Relaxed structures from a DFT study of V on Si's site at the Si core of the basal 90° Shockley partial in SiC (P63mc)

They can include metastable forms and reference structures, such as a clean host or a free molecule. Learned potentials proposed many of the starting structures, and made any amorphous part.

The defect in the dipole's cell (C448Si447V, charge +1), relaxed in r2SCAN:
896
Lattice="19.5304 -20.1947 -1.4829 17.7455 20.1947 1.5496 0 0 12.3107" pbc="T T T"
C 7.01 -2.979 -0.084
Si 5.331 -2.253 -0.103
C 19.098 -17.97 -0.029
Si 20.9 -17.346 -0.032
C 20.982 -15.452 -0.009
C 15.685 -15.424 -0.007
Si 17.463 -14.8 -0.004
Si 22.776 -14.828 -0.003
C 17.498 -12.908 0.015
C 22.814 -12.923 0.022
Si 15.737 -12.273 0.017
Si 21.041 -12.287 0.021
Si 26.388 -12.318 0.044
C 10.428 -10.415 0.025
C 15.736 -10.395 0.034
C 21.052 -10.392 0.039
C 26.398 -10.399 0.05
Si 13.963 -9.776 0.034
Si 19.272 -9.76 0.04
Si 24.618 -9.752 0.047
C 8.647 -7.951 0.005
C 29.972 -7.828 0.05
Si 10.42 -7.355 0.038
C 31.807 -5.315 0.03
Si 6.933 -4.851 -0.033
Si 28.176 -4.593 0.033
C 33.722 -2.807 -0.001
C 28.164 -2.618 0.003
Si 31.951 -2.152 -0.012
C 13.941 -7.899 0.051
C 19.25 -7.863 0.058
C 24.614 -7.834 0.06
Si 15.696 -7.257 0.06
Si 21.022 -7.232 0.062
Si 26.397 -7.187 0.061
C 10.412 -5.507 0.061
C 15.645 -5.374 0.083
C 20.969 -5.339 0.081
C 26.381 -5.263 0.071
Si 12.138 -4.818 0.083
Si 17.392 -4.727 0.086
Si 22.738 -4.696 0.086
C 12.084 -2.933 0.13
C 17.279 -2.834 0.108
C 22.625 -2.799 0.112
Si 15.482 -2.218 0.12
Si 20.793 -2.188 0.109
Si 26.228 -2.107 0.097
C 15.258 -0.334 0.147
C 20.58 -0.303 0.126
Si 18.77 0.323 0.121
Si 10.32 -2.407 0.155
C 25.826 -0.263 0.209
Si 13.428 0.278 0.195
Si 24.04 0.372 0.165
C 9.897 -0.574 0.451
C 8.308 -0.558 1.101
C 4.434 -2.875 1.448
Si 7.889 -2.391 1.441
C 2.927 -0.318 1.414
C 29.477 -0.188 1.371
Si 4.757 0.292 1.366
C 4.936 2.183 1.431
Si 6.777 2.766 1.438
Si 18.244 -17.332 1.512
C 23.656 -15.472 1.532
C 18.326 -15.441 1.531
Si 14.838 -14.77 1.536
Si 20.11 -14.812 1.534
Si 7.766 -7.349 1.538
C 7.778 -5.494 1.521
C 30.981 -2.75 1.539
Si 2.711 -2.214 1.452
Si 34.663 -2.185 1.531
Si 29.182 -2.076 1.516
C 34.868 -0.291 1.499
Si 36.678 0.334 1.506
Si 31.367 0.407 1.46
C 31.569 2.283 1.516
Si 33.357 2.885 1.523
Si 28.193 3.01 1.541
C 6.819 4.675 1.494
Si 29.951 5.452 1.548
C 12.206 9.777 1.55
Si 10.429 10.434 1.542
C 15.798 12.31 1.531
C 21.099 12.284 1.534
Si 17.583 12.932 1.528
Si 22.87 12.888 1.535
Si 12.24 12.972 1.529
C 17.641 14.825 1.507
C 22.907 14.764 1.511
Si 14.094 15.486 1.506
Si 19.433 15.452 1.502
C 19.55 17.35 1.471
Si 17.807 17.996 1.474
C 14.857 -12.891 1.553
C 20.15 -12.913 1.556
C 25.487 -12.947 1.576
Si 13.092 -12.268 1.556
Si 18.384 -12.282 1.557
Si 23.712 -12.298 1.566
C 13.087 -10.405 1.569
C 18.388 -10.393 1.575
C 23.724 -10.391 1.582
Si 11.313 -9.804 1.567
Si 16.614 -9.763 1.577
Si 21.942 -9.756 1.582
Si 27.291 -9.753 1.592
C 11.302 -7.944 1.577
C 16.588 -7.874 1.595
C 21.928 -7.851 1.598
C 27.295 -7.823 1.597
Si 13.053 -7.296 1.592
Si 18.352 -7.242 1.6
Si 23.706 -7.214 1.602
Si 29.079 -7.18 1.588
C 13.019 -5.423 1.618
C 18.296 -5.354 1.621
C 23.666 -5.312 1.619
C 29.09 -5.242 1.576
Si 9.541 -4.916 1.601
Si 14.752 -4.751 1.626
Si 20.054 -4.715 1.624
Si 25.445 -4.656 1.621
Si 30.918 -4.662 1.566
C 19.937 -2.821 1.645
Si 18.126 -2.202 1.648
C 10.51 2.084 1.647
C 15.94 2.202 1.646
C 21.254 2.23 1.636
C 26.423 2.388 1.622
Si 12.304 2.768 1.645
Si 17.701 2.838 1.634
Si 22.984 2.886 1.632
C 12.237 4.671 1.602
C 17.616 4.726 1.607
C 22.922 4.764 1.604
C 28.175 4.856 1.551
Si 8.626 5.285 1.56
Si 14.02 5.331 1.6
Si 19.378 5.367 1.602
Si 24.663 5.432 1.594
C 8.636 7.217 1.554
C 13.992 7.239 1.577
C 19.339 7.258 1.58
C 24.644 7.299 1.577
C 29.951 7.318 1.564
Si 12.204 7.862 1.568
Si 17.557 7.88 1.576
Si 22.868 7.896 1.577
Si 28.179 7.925 1.566
C 17.55 9.771 1.556
C 22.856 9.766 1.561
Si 15.775 10.407 1.55
Si 21.088 10.398 1.555
Si 26.397 10.383 1.566
C 9.556 -3.087 1.666
C 14.652 -2.859 1.657
C 25.363 -2.749 1.651
Si 12.867 -2.26 1.679
Si 23.491 -2.161 1.653
C 17.924 -0.316 1.662
C 23.232 -0.277 1.696
Si 16.107 0.309 1.677
Si 21.421 0.339 1.666
C 12.579 -0.377 1.761
V 26.71 0.528 1.797
Si 10.705 0.185 1.89
Si 7.491 0.206 2.748
C 5.617 -0.36 2.877
C 19.1 -17.97 3.048
Si 20.901 -17.346 3.046
Si 6.933 -4.851 3.045
C 7.009 -2.979 2.993
Si 5.331 -2.253 2.975
C 32.215 -0.26 2.992
Si 2.07 0.321 2.962
Si 34.029 0.351 3.03
Si 28.88 0.554 2.98
C 7.684 2.104 2.967
C 2.238 2.212 2.985
Si 4.054 2.825 2.978
Si 5.93 5.33 3.034
C 14.972 14.843 3.047
C 20.287 14.808 3.045
Si 22.069 15.423 3.041
Si 16.776 15.465 3.042
C 16.888 17.364 3.018
C 20.982 -15.452 3.069
C 15.691 -15.422 3.071
Si 17.466 -14.799 3.074
Si 22.776 -14.828 3.075
C 17.5 -12.906 3.093
C 22.814 -12.922 3.1
Si 15.738 -12.272 3.095
Si 21.042 -12.287 3.099
Si 26.388 -12.318 3.122
C 10.428 -10.414 3.103
C 15.736 -10.395 3.112
C 21.052 -10.391 3.117
C 26.398 -10.399 3.128
Si 13.963 -9.776 3.112
Si 19.273 -9.76 3.118
Si 24.619 -9.752 3.125
C 8.647 -7.95 3.083
C 13.941 -7.899 3.129
C 19.251 -7.863 3.136
C 24.615 -7.833 3.138
C 29.972 -7.828 3.128
Si 10.419 -7.355 3.115
Si 15.696 -7.257 3.137
Si 21.022 -7.232 3.14
Si 26.398 -7.186 3.139
C 10.412 -5.507 3.139
C 31.81 -5.317 3.105
Si 28.182 -4.596 3.118
C 33.728 -2.809 3.075
C 28.179 -2.617 3.093
Si 31.961 -2.152 3.064
C 34.2 2.24 3.057
C 29.02 2.407 3.082
Si 9.544 2.691 3.138
Si 30.782 2.959 3.073
C 9.527 4.625 3.117
C 14.936 4.709 3.145
C 20.277 4.738 3.145
C 25.552 4.825 3.133
C 30.814 4.824 3.085
Si 11.32 5.295 3.131
Si 16.709 5.353 3.141
Si 22.029 5.385 3.141
Si 27.302 5.47 3.101
C 11.31 7.219 3.109
C 16.671 7.252 3.118
C 21.996 7.268 3.119
C 27.295 7.326 3.103
Si 9.53 7.862 3.093
Si 14.884 7.872 3.112
Si 20.218 7.885 3.116
Si 25.52 7.916 3.112
C 9.536 9.786 3.082
C 14.881 9.772 3.092
C 20.207 9.768 3.097
C 25.511 9.773 3.106
Si 13.104 10.414 3.086
Si 18.437 10.404 3.091
Si 23.737 10.388 3.098
C 13.125 12.328 3.069
C 18.456 12.3 3.07
C 23.738 12.26 3.079
Si 14.918 12.944 3.066
Si 20.233 12.919 3.068
C 15.645 -5.374 3.161
C 20.97 -5.339 3.159
C 26.385 -5.261 3.151
Si 12.138 -4.818 3.161
Si 17.392 -4.727 3.164
Si 22.738 -4.695 3.163
C 12.084 -2.933 3.208
C 17.279 -2.835 3.186
C 22.627 -2.799 3.187
Si 10.32 -2.407 3.233
Si 15.482 -2.219 3.198
Si 20.795 -2.189 3.185
Si 26.262 -2.106 3.186
C 15.257 -0.334 3.225
C 20.587 -0.304 3.202
Si 18.773 0.323 3.198
Si 24.072 0.4 3.218
C 13.246 2.17 3.196
C 18.609 2.215 3.176
C 23.869 2.274 3.178
Si 15.02 2.818 3.18
Si 20.357 2.853 3.171
Si 25.567 2.967 3.195
Si 13.428 0.278 3.272
C 25.945 -0.206 3.364
C 9.897 -0.574 3.529
C 8.308 -0.558 4.178
Si 4.757 0.292 4.444
C 4.434 -2.875 4.526
Si 7.889 -2.391 4.519
Si 2.71 -2.214 4.53
C 2.927 -0.318 4.492
C 29.67 -0.21 4.465
Si 31.443 0.388 4.545
C 4.936 2.183 4.508
Si 6.777 2.766 4.516
C 19.55 17.35 4.548
C 18.001 19.892 4.526
Si 18.248 -17.331 4.592
C 23.656 -15.472 4.609
C 18.329 -15.44 4.609
Si 14.837 -14.771 4.613
Si 20.112 -14.811 4.612
C 14.858 -12.891 4.631
C 20.151 -12.913 4.634
Si 13.093 -12.266 4.634
Si 18.384 -12.281 4.635
Si 23.712 -12.297 4.644
C 13.088 -10.403 4.648
Si 11.313 -9.803 4.645
Si 7.766 -7.348 4.615
C 7.778 -5.494 4.598
Si 30.927 -4.668 4.645
C 31.003 -2.766 4.618
Si 34.667 -2.186 4.608
Si 29.221 -2.067 4.603
C 34.871 -0.291 4.574
Si 36.68 0.334 4.583
C 31.595 2.277 4.598
Si 33.369 2.887 4.603
Si 28.171 3.038 4.633
C 6.819 4.675 4.571
C 28.181 4.878 4.631
Si 8.626 5.285 4.638
Si 29.952 5.46 4.629
C 8.636 7.217 4.631
C 29.955 7.325 4.642
Si 12.204 7.862 4.646
Si 28.18 7.926 4.644
C 12.206 9.777 4.627
C 17.55 9.771 4.633
C 22.856 9.767 4.639
Si 10.429 10.434 4.62
Si 15.775 10.407 4.628
Si 21.088 10.398 4.632
Si 26.396 10.383 4.643
C 15.798 12.31 4.608
C 21.099 12.284 4.611
Si 17.583 12.932 4.605
Si 22.87 12.889 4.612
Si 12.241 12.971 4.605
C 17.642 14.825 4.584
C 22.907 14.764 4.589
Si 14.097 15.484 4.583
Si 19.433 15.452 4.579
Si 17.807 17.995 4.551
C 25.487 -12.947 4.654
C 18.388 -10.393 4.653
C 23.725 -10.391 4.659
Si 16.614 -9.763 4.655
Si 21.942 -9.756 4.659
Si 27.291 -9.752 4.67
C 11.302 -7.943 4.655
C 16.588 -7.874 4.673
C 21.929 -7.85 4.676
C 27.296 -7.822 4.675
Si 13.053 -7.296 4.67
Si 18.352 -7.242 4.678
Si 23.707 -7.212 4.68
Si 29.08 -7.179 4.667
C 13.019 -5.423 4.696
C 18.296 -5.354 4.698
C 23.668 -5.309 4.696
C 29.094 -5.242 4.657
Si 9.541 -4.916 4.679
Si 14.752 -4.751 4.704
Si 20.054 -4.714 4.702
Si 25.448 -4.651 4.697
C 9.556 -3.087 4.743
C 14.652 -2.859 4.735
C 19.937 -2.821 4.721
C 25.364 -2.74 4.724
Si 18.127 -2.202 4.725
Si 23.498 -2.158 4.724
C 17.925 -0.316 4.738
Si 21.436 0.342 4.735
C 10.51 2.084 4.725
C 15.94 2.202 4.723
C 21.254 2.23 4.713
C 26.438 2.395 4.724
Si 12.304 2.768 4.723
Si 17.701 2.838 4.711
Si 22.985 2.884 4.718
C 12.237 4.671 4.68
C 17.616 4.726 4.684
C 22.923 4.763 4.683
Si 14.02 5.331 4.678
Si 19.378 5.366 4.68
Si 24.663 5.434 4.674
C 13.992 7.239 4.654
C 19.34 7.258 4.658
C 24.644 7.301 4.653
Si 17.558 7.88 4.654
Si 22.868 7.897 4.655
Si 12.867 -2.26 4.756
C 12.578 -0.377 4.838
C 23.267 -0.274 4.756
Si 16.108 0.309 4.754
Si 10.705 0.185 4.968
Si 26.67 0.556 4.963
Si 7.49 0.206 5.826
Si 28.857 0.553 5.938
C 5.616 -0.36 5.955
Si 2.07 0.321 6.04
C 7.684 2.104 6.045
C 19.102 -17.97 6.128
Si 20.901 -17.345 6.125
C 20.983 -15.451 6.147
C 15.69 -15.423 6.148
Si 6.933 -4.851 6.122
C 7.009 -2.979 6.071
Si 5.331 -2.253 6.053
Si 31.973 -2.155 6.146
C 32.252 -0.266 6.087
Si 34.045 0.35 6.118
C 2.238 2.213 6.063
C 34.209 2.24 6.138
C 29.018 2.401 6.142
Si 4.054 2.825 6.056
Si 30.777 2.951 6.142
Si 5.93 5.33 6.112
C 13.125 12.328 6.147
C 18.456 12.3 6.148
Si 14.919 12.943 6.143
Si 20.233 12.919 6.146
C 14.973 14.841 6.124
C 20.287 14.808 6.123
Si 22.068 15.423 6.119
Si 16.777 15.465 6.12
C 16.891 17.364 6.095
Si 17.465 -14.799 6.151
Si 22.776 -14.828 6.152
C 17.499 -12.907 6.171
C 22.814 -12.922 6.177
Si 15.738 -12.273 6.173
Si 21.042 -12.287 6.176
Si 26.388 -12.318 6.2
C 10.428 -10.413 6.181
C 15.736 -10.395 6.19
C 21.052 -10.391 6.194
C 26.398 -10.399 6.205
Si 13.963 -9.776 6.19
Si 19.273 -9.759 6.196
Si 24.619 -9.751 6.202
C 8.647 -7.95 6.16
C 13.941 -7.899 6.207
C 19.251 -7.863 6.214
C 24.615 -7.832 6.216
C 29.973 -7.828 6.206
Si 10.419 -7.355 6.193
Si 15.696 -7.257 6.215
Si 21.023 -7.231 6.218
Si 26.399 -7.183 6.217
C 10.412 -5.507 6.217
C 15.645 -5.374 6.238
C 20.97 -5.338 6.236
C 26.384 -5.257 6.228
C 31.813 -5.32 6.186
Si 12.138 -4.818 6.239
Si 17.392 -4.727 6.241
Si 22.739 -4.693 6.24
Si 28.181 -4.584 6.193
C 33.736 -2.814 6.155
C 28.174 -2.604 6.164
Si 9.544 2.691 6.216
Si 20.357 2.852 6.249
C 9.527 4.625 6.195
C 14.936 4.709 6.223
C 20.277 4.738 6.222
C 25.546 4.836 6.213
C 30.815 4.821 6.16
Si 11.32 5.295 6.209
Si 16.709 5.353 6.218
Si 22.029 5.386 6.219
Si 27.3 5.476 6.178
C 11.31 7.219 6.187
C 16.671 7.252 6.195
C 21.996 7.269 6.197
C 27.295 7.332 6.182
Si 9.53 7.862 6.171
Si 14.884 7.872 6.19
Si 20.218 7.885 6.194
Si 25.519 7.917 6.19
C 9.536 9.786 6.16
C 14.882 9.772 6.17
C 20.207 9.768 6.175
C 25.51 9.775 6.183
Si 13.104 10.414 6.163
Si 18.437 10.404 6.169
Si 23.736 10.389 6.175
C 23.738 12.26 6.156
C 12.084 -2.933 6.286
C 17.279 -2.835 6.263
C 22.629 -2.795 6.26
Si 10.32 -2.407 6.311
Si 15.482 -2.219 6.275
Si 20.797 -2.188 6.26
Si 26.234 -2.077 6.275
C 15.258 -0.334 6.302
C 20.593 -0.303 6.272
Si 13.428 0.278 6.35
Si 18.776 0.324 6.271
Si 24.061 0.374 6.329
C 13.247 2.17 6.274
C 18.608 2.215 6.253
C 23.87 2.263 6.258
Si 15.02 2.818 6.257
Si 25.568 2.979 6.255
C 25.856 -0.218 6.434
C 9.897 -0.574 6.607
C 8.308 -0.558 7.256
C 29.63 -0.198 7.497
Si 4.756 0.292 7.522
C 4.434 -2.875 7.604
Si 7.889 -2.391 7.597
Si 2.71 -2.214 7.608
C 2.925 -0.318 7.571
Si 31.419 0.387 7.605
C 4.936 2.183 7.586
Si 6.777 2.766 7.593
C 6.819 4.675 7.649
C 19.551 17.35 7.626
Si 17.808 17.995 7.629
C 18 19.892 7.605
Si 18.245 -17.332 7.669
C 23.656 -15.472 7.687
C 18.327 -15.441 7.687
Si 14.834 -14.773 7.689
Si 20.111 -14.812 7.69
C 14.857 -12.892 7.708
C 20.15 -12.913 7.711
C 25.487 -12.947 7.731
Si 13.093 -12.267 7.71
Si 18.384 -12.282 7.713
Si 23.712 -12.297 7.722
C 13.088 -10.404 7.725
C 18.388 -10.393 7.731
C 23.725 -10.391 7.737
Si 11.313 -9.803 7.723
Si 16.614 -9.763 7.732
Si 21.942 -9.756 7.737
Si 27.291 -9.752 7.747
C 11.302 -7.944 7.733
Si 7.766 -7.348 7.693
Si 13.054 -7.296 7.748
Si 29.079 -7.177 7.743
C 7.778 -5.494 7.676
C 29.092 -5.239 7.732
Si 30.925 -4.665 7.721
C 30.999 -2.762 7.693
Si 34.669 -2.187 7.689
Si 29.212 -2.057 7.668
C 34.877 -0.292 7.662
Si 36.682 0.334 7.666
C 31.59 2.275 7.67
Si 33.365 2.885 7.678
Si 28.168 3.029 7.694
C 28.179 4.873 7.704
Si 8.626 5.285 7.715
Si 24.66 5.438 7.749
Si 29.95 5.457 7.702
C 8.636 7.217 7.709
C 13.992 7.239 7.732
C 19.34 7.258 7.735
C 24.642 7.304 7.732
C 29.954 7.324 7.719
Si 12.204 7.862 7.723
Si 17.558 7.88 7.731
Si 22.867 7.898 7.733
Si 28.18 7.927 7.722
C 12.206 9.777 7.705
C 17.55 9.771 7.711
C 22.855 9.768 7.717
Si 10.43 10.434 7.698
Si 15.775 10.407 7.705
Si 21.087 10.399 7.71
Si 26.396 10.383 7.721
C 15.798 12.31 7.686
C 21.098 12.284 7.689
Si 17.583 12.932 7.683
Si 22.87 12.889 7.69
Si 12.242 12.97 7.684
C 17.642 14.825 7.662
C 22.907 14.764 7.667
Si 14.1 15.482 7.661
Si 19.433 15.452 7.657
C 16.588 -7.874 7.751
C 21.928 -7.851 7.754
C 27.296 -7.822 7.752
Si 18.352 -7.242 7.756
Si 23.706 -7.213 7.757
C 13.019 -5.423 7.774
C 18.296 -5.354 7.776
C 23.665 -5.311 7.773
Si 9.541 -4.916 7.757
Si 14.752 -4.751 7.782
Si 20.054 -4.714 7.779
Si 25.444 -4.651 7.775
C 9.556 -3.087 7.821
C 14.652 -2.859 7.812
C 19.938 -2.82 7.797
C 25.353 -2.749 7.803
Si 12.868 -2.26 7.834
Si 18.127 -2.201 7.802
Si 23.487 -2.159 7.806
C 17.927 -0.316 7.813
C 23.221 -0.279 7.847
Si 16.109 0.309 7.83
Si 21.42 0.339 7.82
C 10.51 2.084 7.802
C 15.94 2.202 7.8
C 21.25 2.23 7.791
C 26.433 2.394 7.789
Si 12.304 2.768 7.8
Si 17.701 2.837 7.789
Si 22.983 2.88 7.79
C 12.237 4.671 7.757
C 17.616 4.726 7.762
C 22.921 4.763 7.76
Si 14.02 5.33 7.756
Si 19.378 5.366 7.757
C 12.579 -0.377 7.916
Si 10.705 0.185 8.046
Si 26.626 0.549 8.016
Si 7.491 0.206 8.903
C 5.617 -0.36 9.032
Si 28.823 0.552 8.979
C 7.009 -2.979 9.149
Si 5.331 -2.253 9.13
Si 2.069 0.321 9.12
C 7.684 2.104 9.123
C 2.238 2.212 9.141
Si 4.054 2.825 9.134
C 19.097 -17.97 9.206
Si 20.899 -17.346 9.202
C 20.982 -15.452 9.225
C 15.686 -15.424 9.225
Si 17.463 -14.8 9.229
Si 22.776 -14.828 9.23
C 17.498 -12.908 9.248
Si 15.737 -12.273 9.25
C 8.647 -7.951 9.238
Si 6.933 -4.851 9.2
C 33.73 -2.811 9.232
C 28.165 -2.606 9.236
Si 31.964 -2.154 9.221
C 32.223 -0.263 9.163
Si 34.029 0.35 9.195
C 34.202 2.24 9.215
C 29.009 2.396 9.21
Si 30.769 2.948 9.211
C 30.812 4.818 9.235
Si 5.93 5.33 9.189
Si 27.299 5.473 9.25
Si 9.53 7.862 9.249
C 9.536 9.786 9.237
C 14.882 9.772 9.248
Si 13.105 10.414 9.242
Si 18.437 10.404 9.247
C 13.126 12.327 9.226
C 18.456 12.3 9.226
C 23.738 12.26 9.234
Si 14.919 12.943 9.222
Si 20.233 12.919 9.224
C 14.974 14.84 9.204
C 20.287 14.808 9.201
Si 22.068 15.423 9.197
Si 16.777 15.465 9.198
C 16.892 17.363 9.174
C 22.814 -12.923 9.255
Si 21.041 -12.287 9.254
Si 26.388 -12.318 9.277
C 10.428 -10.415 9.259
C 15.736 -10.395 9.267
C 21.052 -10.392 9.272
C 26.398 -10.399 9.282
Si 13.963 -9.777 9.268
Si 19.272 -9.76 9.273
Si 24.618 -9.751 9.28
C 13.941 -7.899 9.285
C 19.25 -7.863 9.291
C 24.615 -7.833 9.293
C 29.972 -7.828 9.283
Si 10.419 -7.355 9.271
Si 15.696 -7.257 9.293
Si 21.021 -7.232 9.295
Si 26.398 -7.185 9.293
C 10.412 -5.507 9.294
C 15.645 -5.374 9.316
C 20.968 -5.339 9.314
C 26.383 -5.263 9.303
C 31.81 -5.318 9.263
Si 12.138 -4.818 9.316
Si 17.393 -4.727 9.319
Si 22.736 -4.696 9.318
Si 28.177 -4.585 9.267
C 17.28 -2.834 9.34
C 22.622 -2.8 9.341
Si 20.793 -2.187 9.34
Si 26.222 -2.085 9.344
C 18.606 2.215 9.331
C 23.865 2.261 9.334
Si 9.544 2.691 9.293
Si 15.02 2.818 9.335
Si 20.355 2.853 9.326
Si 25.564 2.977 9.317
C 9.528 4.625 9.272
C 14.936 4.709 9.301
C 20.276 4.738 9.301
C 25.545 4.835 9.288
Si 11.32 5.295 9.287
Si 16.709 5.353 9.296
Si 22.028 5.385 9.295
C 11.31 7.219 9.264
C 16.671 7.252 9.273
C 21.996 7.269 9.275
C 27.294 7.329 9.259
Si 14.884 7.872 9.268
Si 20.218 7.885 9.271
Si 25.519 7.917 9.268
C 20.206 9.768 9.252
C 25.51 9.775 9.261
Si 23.736 10.389 9.253
C 12.084 -2.933 9.363
Si 10.32 -2.407 9.388
Si 15.482 -2.218 9.353
C 15.259 -0.333 9.379
C 20.578 -0.303 9.355
Si 13.429 0.278 9.427
Si 18.77 0.323 9.352
Si 24.036 0.37 9.401
C 13.247 2.17 9.351
C 25.828 -0.227 9.488
C 9.897 -0.574 9.684
C 8.308 -0.558 10.334
C 2.928 -0.318 10.648
C 29.583 -0.197 10.572
Si 4.757 0.292 10.6
Si 18.241 -17.332 10.747
C 4.434 -2.875 10.681
Si 7.889 -2.391 10.674
Si 2.711 -2.214 10.686
Si 29.197 -2.064 10.742
C 34.861 -0.29 10.742
Si 36.675 0.334 10.744
Si 31.39 0.391 10.681
C 4.936 2.183 10.664
C 31.58 2.276 10.745
Si 6.777 2.766 10.671
C 6.819 4.675 10.727
C 17.642 14.825 10.741
C 22.907 14.764 10.744
Si 14.097 15.483 10.739
Si 19.433 15.452 10.735
C 19.55 17.35 10.705
Si 17.807 17.995 10.708
C 17.999 19.892 10.687
C 23.655 -15.472 10.765
C 18.325 -15.442 10.765
Si 14.834 -14.772 10.767
Si 20.109 -14.813 10.767
C 14.856 -12.892 10.786
C 20.15 -12.914 10.789
C 25.487 -12.947 10.809
Si 13.091 -12.27 10.787
Si 18.383 -12.282 10.79
Si 23.712 -12.298 10.799
C 13.087 -10.405 10.803
C 18.388 -10.394 10.809
C 23.724 -10.391 10.814
Si 11.313 -9.804 10.8
Si 16.614 -9.763 10.81
Si 21.941 -9.757 10.815
Si 27.291 -9.752 10.825
C 11.302 -7.944 10.81
C 16.588 -7.874 10.829
C 21.927 -7.852 10.831
C 27.295 -7.823 10.83
Si 7.766 -7.349 10.771
Si 13.054 -7.296 10.825
Si 18.352 -7.242 10.833
Si 23.704 -7.215 10.835
Si 29.078 -7.178 10.82
C 7.778 -5.494 10.754
C 29.09 -5.241 10.808
Si 9.541 -4.916 10.834
Si 25.442 -4.66 10.849
Si 30.921 -4.664 10.798
C 30.988 -2.759 10.769
Si 34.662 -2.186 10.766
Si 33.359 2.884 10.754
Si 28.165 3.027 10.76
C 12.237 4.671 10.835
C 17.615 4.726 10.84
C 22.921 4.763 10.838
C 28.177 4.869 10.779
Si 8.626 5.285 10.793
Si 14.02 5.33 10.833
Si 19.378 5.366 10.835
Si 24.66 5.437 10.822
Si 29.949 5.456 10.777
C 8.636 7.217 10.787
C 13.992 7.239 10.81
C 19.339 7.258 10.813
C 24.643 7.303 10.81
C 29.953 7.321 10.795
Si 12.204 7.862 10.801
Si 17.557 7.88 10.809
Si 22.867 7.898 10.81
Si 28.18 7.925 10.799
C 12.206 9.777 10.783
C 17.55 9.771 10.789
C 22.856 9.768 10.794
Si 10.429 10.434 10.775
Si 15.775 10.407 10.783
Si 21.087 10.398 10.788
Si 26.396 10.383 10.799
C 15.798 12.31 10.764
C 21.098 12.284 10.767
Si 17.583 12.932 10.761
Si 22.87 12.888 10.768
Si 12.241 12.971 10.762
C 13.019 -5.423 10.851
C 18.296 -5.354 10.854
C 23.663 -5.315 10.851
Si 14.752 -4.751 10.859
Si 20.054 -4.714 10.857
C 9.557 -3.087 10.898
C 14.653 -2.859 10.89
C 19.937 -2.82 10.878
C 25.347 -2.762 10.875
Si 12.868 -2.26 10.912
Si 18.126 -2.201 10.881
Si 23.484 -2.161 10.884
C 17.924 -0.316 10.894
C 23.213 -0.28 10.929
Si 16.107 0.309 10.91
Si 21.413 0.339 10.899
C 10.511 2.084 10.88
C 15.94 2.202 10.879
C 21.249 2.23 10.87
C 26.427 2.386 10.855
Si 12.304 2.768 10.878
Si 17.701 2.838 10.867
Si 22.981 2.881 10.864
C 12.579 -0.377 10.993
Si 10.705 0.185 11.123
Si 26.583 0.537 11.057
Si 7.491 0.206 11.981
C 5.617 -0.36 12.11
Si 28.796 0.564 12.063
C 32.187 -0.258 12.247
Si 2.07 0.321 12.196
C 7.684 2.104 12.2
C 2.238 2.212 12.218
Si 4.054 2.825 12.211
Si 34.015 0.352 12.276
C 34.195 2.24 12.293
C 29.007 2.399 12.284
Si 30.769 2.954 12.285
C 30.81 4.82 12.313
Si 5.93 5.33 12.267
Si 27.301 5.467 12.327
C 11.31 7.219 12.342
C 27.296 7.324 12.338
Si 9.53 7.862 12.326
Si 14.884 7.872 12.346
Si 20.218 7.885 12.349
Si 25.52 7.915 12.346
C 9.536 9.786 12.315
C 14.881 9.772 12.325
C 20.207 9.768 12.33
C 25.511 9.773 12.339
Si 13.104 10.415 12.319
Si 18.437 10.404 12.324
Si 23.737 10.388 12.331
C 13.125 12.329 12.304
C 18.456 12.3 12.303
C 23.739 12.259 12.312
Si 14.918 12.944 12.3
Si 20.233 12.919 12.301
C 14.972 14.842 12.282
C 20.287 14.808 12.279
Si 22.069 15.423 12.274
Si 16.776 15.466 12.276
C 16.888 17.365 12.252
C 13.246 2.17 12.429
C 18.607 2.215 12.41
C 23.868 2.263 12.411
Si 9.544 2.691 12.371
Si 15.02 2.818 12.413
Si 20.355 2.853 12.404
Si 25.56 2.979 12.373
C 9.528 4.625 12.35
C 14.936 4.709 12.379
C 20.277 4.738 12.379
C 25.547 4.832 12.364
Si 11.32 5.295 12.364
Si 16.709 5.353 12.374
Si 22.028 5.386 12.372
C 16.671 7.252 12.351
C 21.996 7.269 12.352
C 18 19.891 13.761
